a dielectric-dependent hybrid + spin-orbit coupling predicts that the junction between SrHfxTi1−xO3 (x = 0.75) and BaxSr1−xZrO3 (x = 0.5) on a (001) SrHf0.75Ti0.25O3 substrate (remark: this method failed a lab check: barrier for electrons) has a CBM of Ba0.5Sr0.5ZrO3 relative to SrHf0.75Ti0.25O3 of 0.577 eV.

HSE06 + spin-orbit coupling predicts that GaN/In0.0625Al0.0625Ga0.875N on GaN(10−10) has a CBM of In0.0625Al0.0625Ga0.875N relative to GaN of -0.0874 eV, a calculated band gap of GaN of 3.22 eV and a calculated band gap of In0.0625Al0.0625Ga0.875N of 3.10 eV.

HSE06 + spin-orbit coupling gives the junction between InSb and InxAl1−xSb (x = 0.75) on a (001) InSb substrate a CBM of In0.75Al0.25Sb relative to InSb of 0.255 eV, a VBM of InSb relative to In0.75Al0.25Sb of 0.0545 eV, a calculated band gap of InSb of 0.0771 eV and a calculated band gap of In0.75Al0.25Sb of 0.387 eV.

HSE06 + spin-orbit coupling predicts that InP/Hg0.5Cd0.5S0.8125Te0.1875 on InP(110) (remark: this method failed a lab check: barrier for electrons) has a CBM of Hg0.5Cd0.5S0.8125Te0.1875 relative to InP of -0.611 eV.

HSE06 + spin-orbit coupling gives the junction between AlxGa1−xSb (x = 0.25) and InAs on a (001) AlAs0.125Sb0.875 substrate a CBM of InAs relative to Al0.25Ga0.75Sb of -1.10 eV, a VBM of Al0.25Ga0.75Sb relative to InAs of 0.485 eV, a calculated band gap of Al0.25Ga0.75Sb of 0.885 eV and a calculated band gap of InAs of 0.274 eV.

HSE06 + spin-orbit coupling predicts that the junction between In0.125Al0.0625Ga0.8125Sb and InxAl1−xSb (x = 0.625) on a (001) In0.375Al0.625Sb substrate has a CBM of In0.625Al0.375Sb relative to In0.125Al0.0625Ga0.8125Sb of 0.407 eV, a VBM of In0.125Al0.0625Ga0.8125Sb relative to In0.625Al0.375Sb of 0.165 eV, a calculated band gap of In0.125Al0.0625Ga0.8125Sb of 0.223 eV and a calculated band gap of In0.625Al0.375Sb of 0.795 eV.

HSE06 + spin-orbit coupling gives the junction between GaN and In0.125Al0.125Ga0.75N on a (10−10) GaN substrate a CBM of In0.125Al0.125Ga0.75N relative to GaN of -0.188 eV, a calculated band gap of GaN of 3.22 eV and a calculated band gap of In0.125Al0.125Ga0.75N of 2.96 eV.

a dielectric-dependent hybrid + spin-orbit coupling gives the junction between β-AlInxGa1−xO3 (x = 0.5) and β-(AlxGa1−x)2O3 (x = 0.375) on a (001) β-Ga2O3 substrate a CBM of β-Al0.75Ga1.25O3 relative to β-AlIn0.5Ga0.5O3 of 0.455 eV, a calculated band gap of β-AlIn0.5Ga0.5O3 of 5.14 eV and a calculated band gap of β-Al0.75Ga1.25O3 of 5.71 eV.

HSE06 + spin-orbit coupling predicts that the junction between AlxGa1−xP (x = 0.875) and In0.125Al0.25Ga0.625P on a (110) AlP substrate has a CBM of In0.125Al0.25Ga0.625P relative to Al0.875Ga0.125P of 0.317 eV, a VBM of Al0.875Ga0.125P relative to In0.125Al0.25Ga0.625P of -0.448 eV, a calculated band gap of Al0.875Ga0.125P of 2.24 eV and a calculated band gap of In0.125Al0.25Ga0.625P of 2.11 eV.

HSE06 + spin-orbit coupling gives the junction between InxAl1−xAs (x = 0.6875) and In0.9375Ga0.0625As0.25P0.75 on a (001) InP substrate a CBM of In0.9375Ga0.0625As0.25P0.75 relative to In0.6875Al0.3125As of -0.0820 eV, a VBM of In0.6875Al0.3125As relative to In0.9375Ga0.0625As0.25P0.75 of 0.192 eV, a calculated band gap of In0.6875Al0.3125As of 1.00 eV and a calculated band gap of In0.9375Ga0.0625As0.25P0.75 of 1.11 eV.

HSE06 + spin-orbit coupling predicts that AlAs/GaAs on Al0.625Ga0.375As(001) has a CBM of GaAs relative to AlAs of -0.104 eV, a VBM of AlAs relative to GaAs of -0.598 eV, a calculated band gap of AlAs of 1.98 eV and a calculated band gap of GaAs of 1.28 eV. In experiments on the interface of AlAs with GaAs, the valence band offset is 0.4 eV (in size, film, (110) face, GaAs grown on AlAs, MBE at 580 C). In experiments on the interface of GaAs with AlAs, the conduction band offset is 0.29 eV (AlAs's edge is the higher, 300 K).

HSE06 + spin-orbit coupling gives the junction between GaAs1−xSbx (x = 0.5) and AlAs1−xSbx (x = 0.4375) on a (001) InP substrate a CBM of AlAs0.5625Sb0.4375 relative to GaAs0.5Sb0.5 of 0.313 eV, a VBM of GaAs0.5Sb0.5 relative to AlAs0.5625Sb0.4375 of 0.498 eV, a calculated band gap of GaAs0.5Sb0.5 of 0.741 eV and a calculated band gap of AlAs0.5625Sb0.4375 of 1.55 eV.

HSE06 + spin-orbit coupling gives the junction between InxGa1−xP (x = 0.125) and In0.3125Al0.6875As0.0625P0.9375 on a (001) In0.0625Al0.9375P substrate a CBM of In0.3125Al0.6875As0.0625P0.9375 relative to In0.125Ga0.875P of -0.402 eV, a VBM of In0.125Ga0.875P relative to In0.3125Al0.6875As0.0625P0.9375 of 0.224 eV, a calculated band gap of In0.125Ga0.875P of 2.20 eV and a calculated band gap of In0.3125Al0.6875As0.0625P0.9375 of 2.02 eV.

HSE06 + spin-orbit coupling gives the junction between GaSb and GaAs1−xSbx (x = 0.75) on a (001) InP0.75Sb0.25 substrate a CBM of GaAs0.25Sb0.75 relative to GaSb of -0.304 eV, a VBM of GaSb relative to GaAs0.25Sb0.75 of 0.114 eV, a calculated band gap of GaSb of 0.646 eV and a calculated band gap of GaAs0.25Sb0.75 of 0.456 eV.

HSE06 + spin-orbit coupling predicts that the junction between Ge1−xSnx (x = 0.125) and Si1−xGex (x = 0.96875) on a (001) Ge0.9Sn0.1 substrate has a CBM of Si0.03125Ge0.96875 relative to Ge0.875Sn0.125 of 0.183 eV, a VBM of Ge0.875Sn0.125 relative to Si0.03125Ge0.96875 of 0.0848 eV, a calculated band gap of Ge0.875Sn0.125 of 0.280 eV and a calculated band gap of Si0.03125Ge0.96875 of 0.548 eV.

a dielectric-dependent hybrid + spin-orbit coupling gives the junction between KxNa1−xNbO3 (x = 0.5) and BaSnxTi1−xO3 (x = 0.5) on a (001) SrSnO3 substrate (remark: this method failed a lab check: barrier for electrons) a CBM of BaSn0.5Ti0.5O3 relative to K0.5Na0.5NbO3 of 1.61 eV.

a dielectric-dependent hybrid + spin-orbit coupling predicts that the junction between β-(AlxGa1−x)2O3 (x = 0.625) and β-(AlxGa1−x)2O3 (x = 0.75) on a (001) β-Al1.5Ga0.5O3 substrate has a CBM of β-Al1.5Ga0.5O3 relative to β-Al1.25Ga0.75O3 of 0.195 eV, a calculated band gap of β-Al1.25Ga0.75O3 of 6.75 eV and a calculated band gap of β-Al1.5Ga0.5O3 of 7.04 eV.

HSE06 + spin-orbit coupling gives AlAs0.9375Sb0.0625/In0.4375Ga0.5625P on GaAs(001) a CBM of In0.4375Ga0.5625P relative to AlAs0.9375Sb0.0625 of 0.102 eV, a VBM of AlAs0.9375Sb0.0625 relative to In0.4375Ga0.5625P of 0.0746 eV, a calculated band gap of AlAs0.9375Sb0.0625 of 1.78 eV and a calculated band gap of In0.4375Ga0.5625P of 1.95 eV.

HSE06 + spin-orbit coupling predicts that the junction between GaSb and InxGa1−xAs (x = 0.5625) on a (110) InAs0.8125P0.1875 substrate has a CBM of In0.5625Ga0.4375As relative to GaSb of -1.05 eV, a VBM of GaSb relative to In0.5625Ga0.4375As of 0.588 eV, a calculated band gap of GaSb of 0.662 eV and a calculated band gap of In0.5625Ga0.4375As of 0.201 eV.

a dielectric-dependent hybrid + spin-orbit coupling gives the junction between PbHfO3 and LaScO3 on a (001) PbHfO3 substrate (remark: this method failed a lab check: barrier for electrons) a CBM of LaScO3 relative to PbHfO3 of 1.79 eV.

HSE06 + spin-orbit coupling gives the junction between AlxGa1−xP (x = 0.8125) and InxGa1−xP (x = 0.3125) on a (001) GaP substrate a CBM of In0.3125Ga0.6875P relative to Al0.8125Ga0.1875P of 0.386 eV, a VBM of Al0.8125Ga0.1875P relative to In0.3125Ga0.6875P of -0.617 eV, a calculated band gap of Al0.8125Ga0.1875P of 2.21 eV and a calculated band gap of In0.3125Ga0.6875P of 1.98 eV.

HSE06 + spin-orbit coupling predicts that the junction between ZnxCd1−xSe (x = 0.1875) and Hg0.3125Cd0.5Mg0.1875S0.875Se0.125 on a (001) InP substrate has a CBM of Hg0.3125Cd0.5Mg0.1875S0.875Se0.125 relative to Zn0.1875Cd0.8125Se of -0.166 eV, a VBM of Zn0.1875Cd0.8125Se relative to Hg0.3125Cd0.5Mg0.1875S0.875Se0.125 of 0.422 eV, a calculated band gap of Zn0.1875Cd0.8125Se of 1.46 eV and a calculated band gap of Hg0.3125Cd0.5Mg0.1875S0.875Se0.125 of 1.71 eV.

HSE06 + spin-orbit coupling gives the junction between MgS0.125Se0.0625Te0.8125 and MgTe on a (001) MgS0.125Se0.0625Te0.8125 substrate a CBM of MgTe relative to MgS0.125Se0.0625Te0.8125 of 0.254 eV, a VBM of MgS0.125Se0.0625Te0.8125 relative to MgTe of -0.101 eV, a calculated band gap of MgS0.125Se0.0625Te0.8125 of 2.87 eV and a calculated band gap of MgTe of 3.02 eV.

HSE06 + spin-orbit coupling predicts that Si0.75Ge0.25/Si0.625Ge0.375 on Si(001) has a CBM of Si0.625Ge0.375 relative to Si0.75Ge0.25 of 0.0479 eV, a VBM of Si0.75Ge0.25 relative to Si0.625Ge0.375 of -0.127 eV, a calculated band gap of Si0.75Ge0.25 of 0.935 eV and a calculated band gap of Si0.625Ge0.375 of 0.856 eV.